First-principles data

[r2SCAN meta-GGA] Na2HfBrI5 (I4mm): heat of formation = -1.39 eV atom⁻¹
[r2SCAN meta-GGA] vacancy-ordered double perovskite rubidium hexabromotitanate(IV): heat of formation = -1.83 eV atom⁻¹ [observed: formation enthalpy -1517 kJ/mol]
[MS2] monoclinic Ag2BaSiS2Te2 (No. 5) (remark: doubtful: it includes the strain energy of another functional's geometry): heat of formation = -0.71 eV atom⁻¹
[HSE06 hybrid DFT] orthorhombic Al4TaTi (No. 38): heat of formation = -0.39 eV atom⁻¹
[r2SCAN meta-GGA] hexagonal GaInBP3 (No. 186): heat of formation = -0.10 eV atom⁻¹
[r2SCAN+SOC] Ba2TlInBr5Cl (P1): heat of formation = -1.93 eV atom⁻¹
[HSE06 hybrid DFT] MnRhPtGa (F-43m): heat of formation = -0.86 eV atom⁻¹
[DFT (PBEsol)] rhombohedral CaCP2 (No. 166): heat of formation = 0.03 eV atom⁻¹
[TM] orthorhombic VTaC2 (No. 59): heat of formation = -0.59 eV atom⁻¹
[DFT-LDA] rhombohedral SnMg2GeSe6 (No. 146) (remark: doubtful: it includes the strain energy of another functional's geometry): heat of formation = -0.58 eV atom⁻¹
[DFT (PBEsol)] cubic ZnW2S4 (No. 227): heat of formation = -0.39 eV atom⁻¹
[r2SCAN meta-GGA] orthorhombic GaPdLa (No. 44): heat of formation = -0.89 eV atom⁻¹
[optB88-vdW] rhombohedral CaLi4Sb2 (No. 166): heat of formation = -0.83 eV atom⁻¹
[MACE-MPA-0 (machine-learned potential)] orthorhombic Ag2GeTe2S (No. 36): heat of formation = -0.13 eV atom⁻¹
[PET-OMat-S (machine-learned potential)] cubic SnCdNaK (No. 216): heat of formation = -0.14 eV atom⁻¹
[MACE-MPA-0 (machine-learned potential)] Ba3Cu2Cd2As4 (P-3m1): heat of formation = -0.70 eV atom⁻¹
[r2SCAN+D3(BJ)] cubic InSe (indium monoselenide) (No. 216): heat of formation = -0.32 eV atom⁻¹ [observed: InSe (phase not stated): formation enthalpy -118 kJ/mol (powder, 298.15 K, uncertainty 13 kJ/mol, auxiliary data not documented, oxygen combustion calorimetry)]
[r2SCAN meta-GGA] rhombohedral Ga2Zn2Pt2Mg (No. 166): heat of formation = -0.58 eV atom⁻¹
[HSE06 hybrid DFT] rhombohedral Cd2RbBO3Br2 (No. 155): heat of formation = -1.73 eV atom⁻¹
[PET-OMat-S (machine-learned potential)] trigonal Ga2Al2AsBi3 (No. 156): heat of formation = 0.03 eV atom⁻¹
[DFT-LDA] orthorhombic LiK3Rb2O2Te (No. 25) (remark: doubtful: it includes the strain energy of another functional's geometry): heat of formation = -1.27 eV atom⁻¹
[HSE06 hybrid DFT] cubic GaKTl2F6 (No. 225): heat of formation = -2.48 eV atom⁻¹
[r2SCAN+SOC] cubic SnPdPtMg (No. 216): heat of formation = -0.65 eV atom⁻¹
[r2SCAN meta-GGA] tetragonal Hf3C2N (No. 139) (remark: doubtful: two programs disagree under PBEsol): heat of formation = -1.45 eV atom⁻¹